formula & space group & system & theory & remark & ΔEf [eV per atom] \\
\hline
ordered BiAl0.75Ga0.25O3 & P2 & - & DFT (r2SCAN) & - & -2.17 \\
Fe3CoNi12 & P4/mmm & - & TM & doubtful: it includes the strain energy of another functional's geometry & -0.06 \\
Pb7Sn2 & P-31m & - & DFT (r2SCAN) & - & 0.04 \\
ordered BiSbS0.5Te2.5 & P2/m & - & r2SCAN+D3(BJ) & - & -0.22 \\
Rb4ZnCdPbSn & Cm & - & MACE-MPA-0 (machine-learned potential) & - & -0.13 \\
Cd4Hg2SeSTe4 & C222 & - & SG4 & - & -0.31 \\
In5Ga3Se6S2 & P3m1 & - & HSE06+D3(BJ) & - & -0.63 \\
MgWO4 & C2/c & free-standing 2D crystal, 1L nanosheet & r2SCAN+D3(BJ) & - & -2.56 \\
PtAg8 & I4/mmm & - & DFT (r2SCAN) & - & -0.02 \\
ordered In0.125Ga0.625Al0.25P0.25As0.75 & Fmm2 & - & DFT (PBEsol) & - & -0.34 \\
Mg2Cd3S4Te & I-4m2 & - & DFT-LDA & doubtful: it includes the strain energy of another functional's geometry & -0.95 \\
ordered ZnP0.5SbAs0.5 & Cc & - & DFT (PBEsol) & - & 0.06 \\
ordered GeS0.4Se0.4Te0.2 & R3m & - & r2SCAN+SOC & doubtful: it includes the strain energy of another functional's geometry & -0.13 \\
Ti2PdSi2 & P4/mbm & - & BEEF-vdW & - & -0.75 \\
SrCa5O6 & C2/m & - & SevenNet-l3i5+D3(BJ) (machine-learned potential) & - & -3.05 \\
PtNi5Al6 & Cmmm & - & DFT (r2SCAN) & - & -0.73 \\
BiSbSe3 & Pmn21 & sheet, 1 layer & r2SCAN+D4 & doubtful: it includes the strain energy of another functional's geometry & -0.26 \\
LuAlH5F & I4mm & - & DFT (PBEsol) & - & -0.70 \\
Lu2CAt2 & P-3m1 & free-standing 2D crystal, 1L nanosheet & PET-MAD-S 1.6 (machine-learned potential) & doubtful: it includes the strain energy of another functional's geometry & -1.05 \\
InAl4P4As & R3m & - & LAK & doubtful: it includes the strain energy of another functional's geometry & -0.64 \\
NiCuAl2 & Fm-3m & - & r2SCAN+rVV10 & - & -0.46 \\
TiTaNb2N4 & P4mm & - & r2SCAN+D3(BJ)-ATM & - & -1.37 \\
Ba2CaLa3Ge3Sn3 & C2 & - & AM05 & doubtful: it includes the strain energy of another functional's geometry & -0.68 \\
ordered Pt2Ge0.2Si0.8 & C2/m & - & PET-OMat-S (machine-learned potential) & - & -0.65 \\
MnSn4Te5 & I4 & - & MACE-MPA-0 (machine-learned potential) & - & -0.26 \\
TlMnAsI6 & P312 & - & PET-OMat-S (machine-learned potential) & - & -0.52 \\
Mg2Sc3Cu & P4/mmm & - & OFR2 & doubtful: it includes the strain energy of another functional's geometry & -0.11 \\
ordered Sn0.5Ge0.5Bi2Te4 & P2/m & - & DFT (r2SCAN) & doubtful: it includes the strain energy of another functional's geometry & -0.22 \\
Mg4PtPdGe2 & P-6m2 & - & PET-MAD-S 1.6 (machine-learned potential) & - & -0.52 \\
NiBiSe & P213 & - & DFT-LDA & doubtful: it includes the strain energy of another functional's geometry & -0.18 \\
Co3Si2 & P-3m1 & - & hybrid DFT (HSE06) & doubtful: it includes the strain energy of another functional's geometry & -0.16 \\
YO2 & C2/m & - & DFT (r2SCAN) & - & -3.24 \\